Simulation summary

- orthorhombic gadolinium tritelluride (space group Cmcm), freestanding sheet, 2 layers thick: r²SCAN+D3(BJ) magnetic moment 1.75 μB per atom
- tetragonal Co3Pt5 (space group P4/mmm), (110) face, 3.8 Å slab: BEEF-vdW magnetic moment 1.06 μB per atom
- MnSbTe (space group P21/c): WC magnetic moment 0.49 μB per atom
- Cu2NiSiO5 (space group C2/m): r2SCAN (remark: doubtful) magnetic moment 0.44 μB per atom
- cubic MnFeNiGa (space group F-43m), (110) face, 4.0 Å slab: HSE06 magnetic moment 1.96 μB per atom
- cubic CrMn2Si (space group Fm-3m), (110) face, 7.8 Å slab: PBEsol (remark: doubtful) magnetic moment 0.28 μB per atom
- monoclinic TiTaO4 (space group P2/c), (001) face, 10.0 Å slab: PBEsol+U magnetic moment 0.17 μB per atom
- triclinic CsAgRuBr3Cl3 (space group P1): r2SCAN magnetic moment 0.22 μB per atom
- CoPd2 (space group I4/mmm): PBEsol magnetic moment 0.89 μB per atom
- triclinic Mo3FeS4 (space group P-1): r2SCAN magnetic moment 0.50 μB per atom
- tetragonal ZrCoPt2 (space group I4/mmm): r2SCAN magnetic moment 0.43 μB per atom
- FePt8 (space group I4/mmm), (100) surface, 8.3 Å film: r2SCAN magnetic moment 0.69 μB per atom
- tetragonal IrCo2Ni2Al5 (space group P4mm), (110) face, 4.1 Å slab: optB86b-vdW+SOC magnetic moment 0.12 μB per atom
- cubic Ti2Co6B (space group Fm-3m), (111) face, 8.4 Å slab: PBEsol magnetic moment 0.37 μB per atom
- FePd2Cu (space group P4/mmm): LDA magnetic moment 0.86 μB per atom
- tetragonal RhCo2Ni2Al5 (space group P4/mmm): PBEsol+SOC magnetic moment 0.03 μB per atom
- tetragonal CrSnO4 (space group I-4m2), (100) face, 7.6 Å slab: HSE06 magnetic moment 0.33 μB per atom
- Hf6AgSb2, film with its surfaces parallel to the (10-10) planes, thickness: approx. 13 Å, indexing: ordered cell, substitution: Ti for outermost Hf: HSE06 magnetic moment 0.32 μB per atom
- tetragonal LiUN2 (space group I41/amd): HSE06 magnetic moment 0.25 μB per atom
- Ti2Co, film with its surfaces parallel to the (001) planes, ≈10-Å-thick layer, film plane {100} in the underlying cubic frame, outermost Ti exchanged for V: MS-PBEl magnetic moment 0.94 μB per atom
- trigonal FeCoNi2 (space group P-3m1), (11-20) face, 6.2 Å slab: HSE06 magnetic moment 1.69 μB per atom
- tetragonal UCuSb2 (space group P4/nmm), (100) face, 4.3 Å slab: PBEsol magnetic moment 0.47 μB per atom
- monoclinic MnRhCl6 (space group C2): rev-vdW-DF2 magnetic moment 0.50 μB per atom
- tetragonal Rh2CoAl3 (space group P4/mmm), (101) face, 11.1 Å slab: r2SCAN magnetic moment 0.08 μB per atom
- rhombohedral LiFeTi2O6 (space group R3): PBEsol+SOC (remark: not the ground state) magnetic moment 0.50 μB per atom
- YFeF6 (space group Fm-3m), (001) surface, 8.2 Å film: r2SCAN magnetic moment 0.62 μB per atom
- monoclinic CoAg3Cu2 (space group C2/m), (100) face, 4.1 Å slab: PBEsol magnetic moment 0.30 μB per atom
- tetragonal iron thioindate (space group I-42m), (101) face, 14.8 Å slab: HSE06 magnetic moment 0.57 μB per atom
- ErPdAsP (space group P4/nmm): PBEsol magnetic moment 0.60 μB per atom
- V3PO7, film with its surfaces parallel to the (11-20) planes, thickness: approx. 8 Å, indexing: ordered cell, substitution: Ti for outermost V: HISS magnetic moment 0.45 μB per atom
- monoclinic BaCoTe2O8 (space group C2/m), (100) face, 12.7 Å slab: HSE06 magnetic moment 0.25 μB per atom
- Ti3Au4Al (space group I4/mmm), (100) surface, 11.0 Å film: PBEsol magnetic moment 0.24 μB per atom